Computed values

HSE06 + transition-state theory with a kT/h prefactor run on N dangling bond (backed by two Si) near the interface of Si2N2O on Si(001), 0.9 Å into the amorphous Si2N2O from interface 1, total charge +1, reaction: N-H → bare N + H in a nearby bond (remark: one path at one site in one model; the atom ends bonded to another, not bare; an end point may not be fully relaxed; not checked against measurements) finished: log10 of the zero-point-corrected reverse rate per second (at 125 °C) = 6.3, log10 of the zero-point-corrected reverse rate per second (at 400 °C) = 9.2
HSE06 + transition-state theory with a kT/h prefactor run on an As dangling bond (backed by two Ga and one As) near the interface of Al2O3 on As-terminated GaAs(001), 1.6 Å into the GaAs from interface 2, the lower As-terminated (001) face of GaAs against Al2O3, total charge 0, reaction: As-H → H in one of that atom's back bonds (remark: one path at one site in one model; the bonds that change differ from those named; not checked against measurements) finished: log10 of the zero-point-corrected reverse rate per second (at 125 °C) = -1.4, log10 of the zero-point-corrected reverse rate per second (at 400 °C) = 4.6